DFT results

| Compound | Symmetry | Case | Method | Calculated direct gap Eg,dir [eV] |
|---|---|---|---|---|
| Al3B2As5 | Imm2, orthorhombic | under biaxial strain of +1.5% in the (100) plane | PBE0 | 2.190 |